Relaxed structures from a DFT study of Si on Sb's site at the Al core of the 30° Shockley partial in AlSb (F-43m)

They can include metastable forms and reference structures, such as a clean host or a free molecule. Learned potentials proposed many of the starting structures, and made any amorphous part.

The defect in the perfect supercell (Al288Sb287Si), relaxed in r2SCAN:
576
Lattice="22.7057 -21.4071 0 22.7057 21.4071 0 0 0 17.4789" pbc="T T T"
Sb 22.705 -18.731 -0.001
Al 25.227 -17.837 0
Sb 17.66 -15.164 0
Sb 25.23 -15.162 0
Al 20.183 -14.272 0
Al 27.753 -14.266 -0.002
Sb 12.615 -11.596 0
Sb 20.184 -11.595 0
Sb 27.758 -11.592 -0.001
Al 15.138 -10.704 0
Al 22.708 -10.704 0.001
Sb 15.138 -8.026 0
Sb 22.711 -8.027 0.001
Al 10.09 -7.135 0
Al 17.662 -7.135 0
Al 25.237 -7.14 -0.001
Sb 10.091 -4.457 0
Sb 17.661 -4.457 0
Sb 25.235 -4.463 -0.001
Al 5.043 -3.566 0
Al 12.614 -3.565 0
Al 20.186 -3.568 0
Sb 5.045 -0.89 -0.001
Sb 12.614 -0.887 -0.001
Sb 20.184 -0.891 0
Sb 27.756 -0.899 -0.001
Sb 42.886 -0.894 -0.001
Al -0.004 -0.001 -0.001
Al 7.567 0.005 0
Al 15.136 0.006 0
Al 22.709 -0.001 0
Al 30.281 -0.011 -0.001
Sb 7.569 2.682 -0.001
Sb 15.135 2.683 -0.001
Sb 22.706 2.676 -0.001
Sb 30.277 2.669 0
Sb 37.843 2.672 -0.001
Al 10.09 3.58 -0.001
Al 17.658 3.574 -0.001
Al 25.23 3.565 0
Al 32.799 3.562 0
Al 40.365 3.565 -0.001
Sb 25.228 6.242 -0.001
Sb 32.798 6.241 0
Al 20.179 7.139 -0.001
Al 27.751 7.132 0
Al 35.32 7.133 0
Sb 27.751 9.81 -0.001
Al 15.118 10.718 0.002
Al 22.7 10.704 -0.001
Al 30.273 10.702 0
Sb 30.273 13.38 -0.001
Al 25.224 14.271 -0.001
Sb 25.227 16.948 -0.001
Sb 34.046 -8.017 2.142
Al 21.443 -17.839 2.185
Sb 21.445 -15.163 2.185
Sb 29.014 -15.159 2.184
Al 16.399 -14.273 2.185
Al 23.968 -14.27 2.185
Sb 16.399 -11.595 2.185
Sb 23.971 -11.594 2.185
Sb 31.541 -11.586 2.177
Al 11.352 -10.704 2.185
Al 18.923 -10.703 2.186
Al 26.495 -10.703 2.182
Sb 11.353 -8.027 2.185
Sb 18.924 -8.026 2.185
Sb 26.507 -8.027 2.18
Al 36.573 -7.153 2.171
Al 13.876 -7.135 2.185
Al 21.449 -7.137 2.185
Al 29.041 -7.147 2.163
Sb 6.306 -4.458 2.184
Sb 13.876 -4.457 2.185
Sb 21.448 -4.46 2.185
Sb 29.022 -4.468 2.181
Sb 36.577 -4.469 2.176
Al 8.828 -3.565 2.185
Al 16.399 -3.565 2.185
Al 23.973 -3.571 2.184
Al 31.553 -3.596 2.163
Al 39.096 -3.575 2.181
Sb 1.26 -0.892 2.184
Sb 8.829 -0.888 2.184
Sb 16.398 -0.888 2.184
Sb 23.97 -0.894 2.185
Sb 31.542 -0.911 2.179
Sb 39.103 -0.896 2.183
Al 3.782 0.002 2.184
Al 11.351 0.006 2.184
Al 18.922 0.003 2.185
Al 26.495 -0.006 2.183
Al 34.06 -0.01 2.181
Al 41.624 -0.003 2.184
Sb 3.784 2.678 2.184
Sb 11.351 2.683 2.183
Sb 18.921 2.679 2.184
Sb 26.492 2.672 2.184
Sb 34.06 2.67 2.184
Sb 41.627 2.675 2.184
Al 6.306 3.573 2.185
Al 13.872 3.582 2.182
Al 21.444 3.569 2.185
Al 29.015 3.562 2.184
Al 36.582 3.563 2.184
Sb 21.443 6.245 2.183
Sb 29.014 6.24 2.185
Sb 36.582 6.242 2.184
Sb 13.868 6.26 2.175
Al 8.831 7.148 2.182
Al 16.393 7.143 2.183
Al 23.966 7.135 2.184
Al 31.536 7.132 2.185
Sb 16.393 9.818 2.18
Sb 23.965 9.812 2.183
Sb 31.535 9.81 2.185
Al 11.363 10.717 2.171
Al 18.914 10.707 2.183
Al 26.488 10.702 2.184
Sb 18.907 13.382 2.175
Sb 26.488 13.379 2.184
Al 21.431 14.27 2.181
Al 29.01 14.272 2.185
Sb 21.44 16.947 2.183
Al 23.962 17.839 2.184
Al 32.809 -7.147 4.348
Sb 22.705 -18.731 4.369
Al 25.228 -17.838 4.37
Sb 17.661 -15.164 4.37
Sb 25.23 -15.162 4.37
Al 20.184 -14.271 4.37
Al 27.753 -14.269 4.369
Sb 12.614 -11.596 4.37
Sb 20.185 -11.595 4.37
Sb 27.755 -11.593 4.369
Al 15.138 -10.704 4.37
Al 22.709 -10.704 4.37
Al 30.281 -10.703 4.364
Sb 15.138 -8.026 4.37
Sb 22.713 -8.027 4.369
Sb 30.281 -8.027 4.366
Al 10.09 -7.135 4.37
Al 17.663 -7.134 4.371
Al 25.241 -7.14 4.365
Sb 10.091 -4.458 4.369
Sb 17.661 -4.457 4.37
Sb 25.235 -4.463 4.369
Sb 32.8 -4.467 4.365
Sb 40.362 -4.461 4.367
Al 5.042 -3.567 4.369
Al 12.613 -3.565 4.37
Al 20.186 -3.567 4.37
Al 27.761 -3.577 4.366
Al 35.323 -3.578 4.363
Sb 5.044 -0.891 4.369
Sb 12.613 -0.887 4.369
Sb 20.184 -0.891 4.37
Sb 27.756 -0.898 4.368
Sb 35.321 -0.898 4.368
Sb 42.887 -0.893 4.369
Al -0.003 0 4.369
Al 7.566 0.003 4.37
Al 15.136 0.007 4.369
Al 22.709 -0.001 4.37
Al 30.282 -0.014 4.364
Al 37.842 -0.005 4.368
Sb 7.568 2.679 4.369
Sb 15.134 2.684 4.367
Sb 22.706 2.675 4.369
Sb 30.278 2.666 4.368
Sb 37.843 2.673 4.369
Al 10.09 3.575 4.369
Al 17.658 3.572 4.369
Al 25.23 3.565 4.37
Al 32.799 3.562 4.369
Al 40.366 3.566 4.369
Sb 17.657 6.248 4.367
Sb 25.228 6.242 4.369
Sb 32.798 6.24 4.369
Sb 10.09 6.25 4.368
Al 12.613 7.145 4.368
Al 20.18 7.138 4.369
Al 27.752 7.132 4.37
Al 35.32 7.133 4.37
Sb 12.611 9.819 4.365
Sb 20.18 9.814 4.367
Sb 27.75 9.81 4.369
Al 15.134 10.706 4.368
Al 22.702 10.704 4.369
Al 30.273 10.702 4.37
Sb 15.132 13.382 4.365
Sb 22.699 13.38 4.366
Sb 30.272 13.38 4.369
Al 17.653 14.269 4.367
Al 25.222 14.271 4.368
Sb 25.226 16.947 4.369
Al 20.178 17.837 4.368
Al 21.444 -17.839 6.555
Sb 21.445 -15.163 6.555
Sb 29.014 -15.16 6.555
Al 16.399 -14.272 6.555
Al 23.968 -14.271 6.555
Sb 16.4 -11.595 6.554
Sb 23.97 -11.595 6.555
Sb 31.537 -11.591 6.555
Al 11.352 -10.705 6.555
Al 18.923 -10.703 6.555
Al 26.495 -10.704 6.555
Sb 11.352 -8.027 6.554
Sb 18.926 -8.026 6.555
Sb 26.497 -8.028 6.555
Sb 34.055 -8.024 6.554
Al 13.876 -7.134 6.555
Al 21.452 -7.137 6.555
Al 29.023 -7.142 6.555
Al 36.579 -7.141 6.554
Sb 6.305 -4.459 6.554
Sb 13.876 -4.457 6.554
Sb 21.448 -4.46 6.554
Sb 29.018 -4.464 6.554
Sb 36.58 -4.463 6.554
Al 8.828 -3.566 6.554
Al 16.399 -3.564 6.555
Al 23.974 -3.572 6.555
Al 31.544 -3.58 6.554
Al 39.101 -3.573 6.554
Sb 1.26 -0.892 6.554
Sb 8.829 -0.889 6.554
Sb 16.397 -0.886 6.554
Sb 23.971 -0.895 6.554
Sb 31.54 -0.9 6.554
Sb 39.104 -0.894 6.554
Al 3.782 0.001 6.554
Al 11.351 0.005 6.554
Al 18.922 0.003 6.555
Al 26.496 -0.006 6.554
Al 34.062 -0.008 6.554
Al 41.625 -0.002 6.554
Sb 3.784 2.677 6.554
Sb 11.351 2.681 6.554
Sb 18.92 2.679 6.554
Sb 26.492 2.672 6.554
Sb 34.06 2.671 6.554
Sb 41.627 2.675 6.554
Al 6.306 3.571 6.555
Al 13.874 3.575 6.555
Al 21.444 3.569 6.554
Al 29.017 3.559 6.554
Al 36.582 3.564 6.554
Sb 13.873 6.25 6.554
Sb 21.442 6.245 6.554
Sb 29.014 6.238 6.554
Sb 36.582 6.242 6.554
Al 8.831 7.141 6.555
Al 16.396 7.14 6.554
Al 23.965 7.135 6.554
Al 31.536 7.132 6.554
Sb 16.396 9.815 6.554
Sb 23.965 9.812 6.553
Sb 31.535 9.81 6.554
Al 11.356 10.707 6.555
Al 18.918 10.705 6.554
Al 26.487 10.702 6.554
Sb 18.918 13.381 6.553
Sb 26.485 13.379 6.554
Al 21.439 14.271 6.554
Al 29.008 14.271 6.554
Sb 21.441 16.947 6.553
Al 23.963 17.839 6.554
Sb 22.706 -18.731 8.739
Al 25.228 -17.838 8.74
Sb 17.661 -15.164 8.739
Sb 25.23 -15.162 8.74
Al 20.184 -14.271 8.74
Al 27.753 -14.269 8.741
Sb 12.615 -11.596 8.739
Sb 20.185 -11.595 8.74
Sb 27.755 -11.593 8.741
Al 15.138 -10.704 8.74
Al 22.709 -10.703 8.741
Al 30.281 -10.703 8.746
Sb 15.139 -8.026 8.739
Sb 22.714 -8.027 8.741
Sb 30.281 -8.027 8.743
Al 10.09 -7.135 8.739
Al 17.663 -7.134 8.739
Al 25.241 -7.14 8.745
Sb 10.091 -4.458 8.739
Sb 17.662 -4.457 8.739
Sb 25.235 -4.463 8.74
Sb 32.8 -4.467 8.743
Sb 40.363 -4.461 8.74
Al 5.043 -3.567 8.739
Al 12.613 -3.565 8.74
Al 20.186 -3.568 8.74
Al 27.761 -3.576 8.743
Al 35.323 -3.578 8.745
Sb 5.044 -0.89 8.739
Sb 12.613 -0.887 8.74
Sb 20.184 -0.891 8.739
Sb 27.757 -0.898 8.74
Sb 35.321 -0.898 8.74
Sb 42.887 -0.893 8.739
Al -0.002 0 8.739
Al 7.566 0.003 8.74
Al 15.136 0.007 8.741
Al 22.709 -0.001 8.739
Al 30.282 -0.014 8.744
Al 37.842 -0.005 8.74
Sb 7.568 2.679 8.74
Sb 15.134 2.684 8.742
Sb 22.707 2.675 8.739
Sb 30.278 2.667 8.74
Sb 37.844 2.673 8.739
Al 10.09 3.575 8.74
Al 17.658 3.572 8.74
Al 25.23 3.565 8.739
Al 32.799 3.562 8.74
Al 40.366 3.566 8.74
Sb 17.657 6.248 8.74
Sb 25.229 6.242 8.739
Sb 32.798 6.24 8.739
Sb 10.09 6.25 8.741
Al 12.613 7.144 8.742
Al 20.18 7.138 8.74
Al 27.752 7.132 8.739
Al 35.32 7.133 8.74
Sb 12.611 9.818 8.743
Sb 20.18 9.814 8.74
Sb 27.751 9.81 8.739
Al 15.135 10.706 8.741
Al 22.702 10.704 8.739
Al 30.273 10.702 8.739
Sb 15.133 13.381 8.742
Sb 22.7 13.38 8.741
Sb 30.273 13.38 8.739
Al 17.654 14.269 8.741
Al 25.223 14.271 8.74
Sb 25.226 16.948 8.739
Al 20.178 17.837 8.74
Al 32.809 -7.147 8.762
Al 21.444 -17.839 10.925
Sb 21.446 -15.163 10.925
Sb 29.015 -15.159 10.926
Al 16.399 -14.273 10.925
Al 23.969 -14.27 10.926
Sb 16.399 -11.595 10.924
Sb 23.971 -11.594 10.925
Sb 31.541 -11.586 10.933
Al 11.352 -10.705 10.924
Al 18.923 -10.703 10.925
Al 26.496 -10.703 10.928
Sb 11.353 -8.027 10.924
Sb 18.924 -8.026 10.924
Sb 26.508 -8.027 10.929
Al 36.573 -7.153 10.937
Al 13.876 -7.135 10.924
Al 21.449 -7.137 10.925
Al 29.041 -7.146 10.946
Sb 6.306 -4.458 10.924
Sb 13.876 -4.457 10.924
Sb 21.448 -4.46 10.924
Sb 29.022 -4.467 10.927
Sb 36.578 -4.469 10.932
Al 8.828 -3.565 10.924
Al 16.4 -3.565 10.924
Al 23.973 -3.571 10.926
Al 31.553 -3.596 10.945
Al 39.096 -3.575 10.927
Sb 1.26 -0.892 10.924
Sb 8.829 -0.888 10.924
Sb 16.398 -0.888 10.924
Sb 23.97 -0.894 10.924
Sb 31.542 -0.911 10.929
Sb 39.103 -0.896 10.925
Al 3.782 0.002 10.924
Al 11.351 0.006 10.925
Al 18.923 0.002 10.924
Al 26.495 -0.006 10.925
Al 34.061 -0.01 10.927
Al 41.624 -0.003 10.925
Sb 3.784 2.678 10.925
Sb 11.351 2.683 10.926
Sb 18.921 2.679 10.924
Sb 26.492 2.672 10.924
Sb 34.06 2.67 10.924
Sb 41.627 2.675 10.924
Al 6.306 3.573 10.925
Al 13.872 3.583 10.928
Al 21.445 3.569 10.924
Al 29.016 3.562 10.924
Al 36.582 3.563 10.925
Sb 21.443 6.245 10.924
Sb 29.014 6.24 10.924
Sb 36.582 6.242 10.924
Sb 13.868 6.26 10.934
Al 8.831 7.148 10.928
Al 16.394 7.144 10.925
Al 23.966 7.135 10.924
Al 31.536 7.132 10.924
Sb 16.393 9.818 10.929
Sb 23.966 9.812 10.924
Sb 31.536 9.81 10.924
Al 11.363 10.716 10.937
Al 18.914 10.706 10.925
Al 26.488 10.702 10.924
Sb 18.908 13.382 10.932
Sb 26.488 13.379 10.924
Al 21.432 14.27 10.927
Al 29.01 14.272 10.924
Sb 21.441 16.947 10.924
Al 23.963 17.839 10.924
Sb 34.046 -8.018 10.966
Sb 22.705 -18.731 13.109
Al 25.228 -17.837 13.11
Sb 17.661 -15.164 13.109
Sb 25.231 -15.162 13.11
Al 20.183 -14.272 13.11
Al 27.753 -14.266 13.112
Sb 12.615 -11.596 13.109
Sb 20.184 -11.595 13.109
Sb 27.758 -11.592 13.111
Al 15.138 -10.704 13.109
Al 22.708 -10.704 13.11
Al 30.282 -10.691 13.126
Sb 15.138 -8.026 13.109
Sb 22.711 -8.027 13.109
Sb 30.325 -8.019 13.12
Al 10.09 -7.135 13.109
Al 17.662 -7.135 13.109
Al 25.238 -7.14 13.111
Sb 10.091 -4.457 13.109
Sb 17.662 -4.457 13.109
Sb 25.235 -4.463 13.11
Sb 32.807 -4.511 13.12
Sb 40.361 -4.463 13.111
Al 5.043 -3.566 13.109
Al 12.614 -3.565 13.109
Al 20.186 -3.568 13.11
Al 27.763 -3.578 13.114
Al 35.312 -3.585 13.125
Sb 5.045 -0.889 13.109
Sb 12.614 -0.887 13.109
Sb 20.184 -0.891 13.109
Sb 27.756 -0.899 13.109
Sb 35.321 -0.902 13.11
Sb 42.886 -0.894 13.109
Al -0.003 0 13.109
Al 7.567 0.005 13.109
Al 15.136 0.006 13.109
Al 22.709 -0.001 13.109
Al 30.281 -0.011 13.11
Al 37.84 -0.008 13.111
Sb 7.569 2.682 13.11
Sb 15.135 2.683 13.109
Sb 22.706 2.676 13.109
Sb 30.277 2.669 13.109
Sb 37.843 2.672 13.109
Al 10.09 3.58 13.11
Al 17.659 3.574 13.109
Al 25.23 3.565 13.109
Al 32.799 3.562 13.109
Al 40.365 3.565 13.11
Sb 17.657 6.249 13.11
Sb 25.229 6.242 13.108
Sb 32.798 6.241 13.109
Sb 10.092 6.255 13.112
Al 20.18 7.139 13.109
Al 27.752 7.133 13.109
Al 35.32 7.133 13.109
Al 12.606 7.172 13.119
Sb 12.594 9.846 13.143
Sb 20.179 9.814 13.109
Sb 27.751 9.81 13.108
Al 15.117 10.719 13.107
Al 22.701 10.704 13.109
Al 30.273 10.702 13.109
Sb 15.104 13.392 13.142
Sb 22.701 13.38 13.108
Sb 30.273 13.38 13.109
Al 17.627 14.266 13.117
Al 25.224 14.271 13.109
Sb 25.227 16.948 13.108
Al 20.175 17.836 13.109
Al 32.903 -7.215 13.284
Al 21.441 -17.841 15.294
Sb 21.444 -15.165 15.294
Sb 29.023 -15.15 15.294
Al 16.399 -14.273 15.294
Al 23.967 -14.271 15.294
Sb 16.399 -11.595 15.294
Sb 23.969 -11.596 15.294
Sb 31.576 -11.563 15.294
Al 11.353 -10.705 15.294
Al 18.923 -10.703 15.294
Al 26.493 -10.704 15.295
Al 34.057 -10.486 15.294
Sb 11.353 -8.027 15.294
Sb 18.924 -8.026 15.294
Sb 26.5 -8.028 15.294
Si 34.062 -8.025 15.293
Al 29.034 -7.155 15.294
Al 36.377 -7.21 15.293
Al 13.876 -7.135 15.294
Al 21.449 -7.137 15.295
Sb 6.306 -4.458 15.293
Sb 13.876 -4.457 15.294
Sb 21.448 -4.46 15.294
Sb 29.027 -4.471 15.293
Sb 36.571 -4.508 15.292
Al 8.828 -3.565 15.294
Al 16.4 -3.565 15.294
Al 23.973 -3.571 15.294
Al 31.558 -3.587 15.294
Al 39.078 -3.59 15.293
Sb 1.261 -0.89 15.293
Sb 8.829 -0.888 15.294
Sb 16.398 -0.888 15.294
Sb 23.971 -0.894 15.294
Sb 31.54 -0.904 15.294
Sb 39.098 -0.907 15.293
Al 3.783 0.004 15.294
Al 11.351 0.006 15.294
Al 18.923 0.002 15.294
Al 26.495 -0.005 15.294
Al 34.06 -0.009 15.294
Al 41.618 -0.008 15.294
Sb 3.787 2.681 15.294
Sb 11.352 2.683 15.294
Sb 18.921 2.679 15.293
Sb 26.492 2.672 15.293
Sb 34.06 2.671 15.294
Sb 41.625 2.671 15.294
Al 6.309 3.58 15.294
Al 13.873 3.58 15.294
Al 21.444 3.569 15.294
Al 29.016 3.561 15.294
Al 36.582 3.563 15.294
Sb 21.443 6.245 15.293
Sb 29.014 6.24 15.293
Sb 36.582 6.242 15.294
Sb 13.871 6.256 15.294
Al 16.393 7.149 15.293
Al 23.966 7.135 15.294
Al 31.536 7.132 15.294
Al 8.838 7.171 15.294
Sb 16.387 9.823 15.293
Sb 23.965 9.812 15.293
Sb 31.536 9.81 15.294
Al 18.909 10.706 15.293
Al 26.488 10.703 15.294
Sb 18.913 13.382 15.293
Sb 26.488 13.38 15.293
Al 21.434 14.271 15.293
Al 29.01 14.271 15.294
Sb 21.442 16.948 15.293
Al 23.963 17.84 15.293
Al 32.903 -7.215 17.304
Sb 12.594 9.846 17.443
Sb 15.103 13.391 17.443
Al 30.282 -10.692 17.463
Sb 30.325 -8.02 17.467
Sb 32.808 -4.512 17.466
Sb 40.36 -4.463 17.475
Al 27.763 -3.578 17.474
Al 35.313 -3.585 17.461
Sb 35.321 -0.902 17.477
Al 37.84 -0.007 17.476
Sb 17.656 6.25 17.477
Sb 10.092 6.255 17.476
Al 12.606 7.172 17.47
Sb 20.178 9.815 17.476
Sb 22.701 13.38 17.477
Al 17.626 14.266 17.469
Al 20.174 17.836 17.477
